zircon-type hafnium(IV) silicate, titanium–aluminum complex (Ti_{Hf}–Al_{Si}), charge 0, spin 1/2, about Cs symmetry, nucleus: Hf with 8 O at 2.10 to 2.41 Å, 2.41 Å from the atom with the most spin
functional: HSE
local spin population from Voronoi analysis: -0.008 electrons
d-orbital spin population in the atom's PAW sphere: -0.007 electrons

zinc-blende GaAs [F-43m], Au on Ga's site, charge 0, spin 1, about C3v symmetry, nucleus: As with 3 Ga at 2.42 to 2.43 Å and 1 Au at 2.47 Å, 2.47 Å from the atom with the most spin
functional: HSE
remark: the ground state is unsure; sensitive to the k-mesh
local spin population from Voronoi analysis: 0.028 electrons
PAW-sphere s spin population of the atom: -0.002 electrons
spin-up minus spin-down p occupation in the atom's PAW sphere: 0.012 electrons
d-orbital spin population in the atom's PAW sphere: 0.003 electrons

rutile titanium(IV) oxide [P4_2/mnm, No. 136], silver at the titanium position (Ag_{Ti}), charge -2, spin 1/2, about C2h symmetry, nucleus: Ti with 6 O at 1.81 to 2.03 Å, 2.95 Å from the atom with the most spin, mean of 2 alike
functional: HSE
local spin population from Voronoi analysis: -0.007 electrons
d-orbital spin population in the atom's PAW sphere: -0.007 electrons

diamond cubic elemental silicon [Fd-3m, No. 227], sulfur–platinum complex (S_{Si}–Pt_{Si}), charge 0, spin 1, about C3v symmetry, nucleus: Si with 4 Si at 2.36 Å, 7.7 Å from the atom with the most spin, mean of 6 alike
functional: r2SCAN on HSE06 geometries
remark: the ground state is unsure; sensitive to the k-mesh
local spin population from Voronoi analysis: 0.014 electrons

periclase (magnesium monoxide), nitrogen–gallium complex (N_{O}–Ga_{Mg}), charge +1, spin 1/2, about C2v symmetry, nucleus: Mg with 5 O at 2.04 to 2.13 Å and 1 N at 2.17 Å, 2.17 Å from the atom with the most spin, mean of 4 alike
functional: DD-PBE0 on HSE06 geometries
local spin population from Voronoi analysis: 0.015 electrons

rutile tin(IV) oxide, scandium at the tin position (Sc_{Sn}), charge +1, spin 1, about C2v symmetry, nucleus: Sc with 6 O at 2.01 to 2.27 Å, part of the defect, 2.27 Å from the atom with the most spin
functional: HSE
local spin population from Voronoi analysis: -0.018 electrons
PAW-sphere s spin population of the atom: -0.002 electrons
spin-up minus spin-down p occupation in the atom's PAW sphere: -0.004 electrons
d-orbital spin population in the atom's PAW sphere: -0.017 electrons

hexagonal La2O3 [P-3m1], F on O's site next to a vacancy of O, charge -2, spin 3/2, on the O site with 6 La at a mean 2.73 Å and the O site with 4 La at a mean 2.39 Å, about Cs symmetry, nucleus: La with 6 O at 2.31 to 2.73 Å and 1 F at 2.96 Å, 3.83 Å from the atom with the most spin
functional: r2SCAN on HSE06 geometries
remark: the ground state is unsure
local spin population from Voronoi analysis: 0.172 electrons

alpha-aluminum(III) oxide, hafnium–fluorine complex (Hf_{Al}–F_{O}), charge -1, spin 1/2, about C1 symmetry, nucleus: F with 1 Al at 1.76 Å and 1 Hf at 2.11 Å, part of the defect, 2.11 Å from the atom with the most spin
functional: r2SCAN on HSE06 geometries
local spin population from Voronoi analysis: 0.066 electrons